## monoclinic InGaZnO<sub>4</sub> (space group P2/m, No. 10), nitrogen-for-oxygen substitution neighboring a tin-for-indium substitution, ordered-cation model, In site coordinated by 6 O at 2.19 Å on average and O site by 3 In and 1 Zn at 2.12 Å on average, total magnetization 2 μB (q = +2) and 1 μB (q = +1), q = +1 in a metastable geometry
DD-r2SCAN results
remark: one charge is never the lowest (negative U); the pair isn't bound at some charges; from an extrapolated curve; such barriers missed their lab check, and real ones can be far lower
classical electron-capture energy barrier from the crossing of the configuration-coordinate curves, initial charge +2: 0.68 eV
E<sub>b</sub>,p (classical, CC diagram, q = +1 before capture): 0.00 eV